Simulation summary

Compound, Symmetry, Functional, Result
BaSr2Cu3O6, P4/mmm, r2SCAN+U, magnetisation 0.024 T; spin polarisation at Fermi level -69 %
NbCrMnGa, F-43m, DFT-r2SCAN, magnetisation 0.63 T; spin polarisation at Fermi level -90 %
Rb2Pu3ZrO12, Cm, DFT-r2SCAN, magnetisation 0.22 T
Sc4AuC2S, P-6m2, DFT-r2SCAN, magnetisation 0.051 T; spin polarisation at Fermi level 38 %
KTi3F9, C2, r2SCAN+U, magnetisation 0.23 T; spin polarisation at Fermi level 100 %
FeNb4V3Se20, Pm, r2SCAN+rVV10, magnetisation 0.11 T; spin polarisation at Fermi level 42 %
GdAlCO, R-3m, DFT-r2SCAN, magnetisation 0.74 T
YbFeF6, R-3, r2SCAN+U, magnetisation 0.38 T
VCrPt6, P4/mmm, DFT-r2SCAN, magnetisation 0.42 T; spin polarisation at Fermi level 48 %
V7Fe6, R-3m, DFT-r2SCAN, magnetisation 0.64 T; spin polarisation at Fermi level 6 %
KNpSnBr6, P-31c, r2SCAN+U, magnetisation 0.13 T
Sr2Gd2Ge2O, I4/mmm, DFT-r2SCAN, magnetisation 0.89 T; spin polarisation at Fermi level 80 %